Simulation summary

MnFePtCo [Imm2] (-3.6% uniaxial strain along [100]) was studied in HSE12s (remark: doubtful: it relaxed to a cell whose proportions differ from the given one's by over 8%), where its magnetic moment per atom equals 0.00 μB per atom. cubic La<sub>3</sub>RuSi [Pm-3m, No. 221] was studied in PET-OMAD-S (machine-learned potential), where its wavenumber of the lowest-lying optical phonon at the Brillouin zone centre (negative if imaginary) equals -82.41 cm-1. monoclinic ordered Zn<sub>0.375</sub>Hg<sub>0.625</sub>Se<sub>0.5</sub>Te<sub>0.5</sub> [Cm, No. 8] (Cm order with 58% unlike pairs) was studied in LDA (remark: doubtful: it includes the strain energy of another functional's geometry), where its enthalpy of formation equals -0.26 eV/atom. Within rigid-ion Morse (force field), inverse spinel magnesium orthotitanate [Imma, No. 74] (+3% biaxial strain in the (010) plane) is found to have a V/N of 11.5 Å³/atom. Within PBEsol+DMFT, hexagonal Sc<sub>3</sub>CoIn [P6<sub>3</sub>/mmc, No. 194] is found to have a maximum PM-phase persistent d-shell moment of 0.086 μB, a largest instantaneous d-shell magnetic moment of 1.368 μB and a quasiparticle mass renormalisation of 1.025. Within LDA (VWN), eta-AuSn4 [Ccce] is found to have a theoretical energy gap of 0.00 eV. Within r²SCAN, orthorhombic ordered Hf<sub>0.5</sub>Zr<sub>0.5</sub>NiGe [Pmn2<sub>1</sub>, No. 31] is found to have a V/N of 15.3 Å³/atom. orthorhombic C<sub>4</sub>H<sub>11</sub>NO<sub>2</sub>Te [Pmn2<sub>1</sub>, No. 31] was studied in rVV10, where its enthalpy of formation equals -0.25 eV/atom.